Computed values

the IrCo2Ni (100) surface in P21/m, monoclinic (film thickness 10.3 Å) was studied in PBE, where its average DOS within approximately ±0.2 eV of the Fermi level equals 1.244 states/eV per atom, its spin polarization near the Fermi level equals -41.12 % and its maximum atom-resolved spin moment equals 2.022 μB.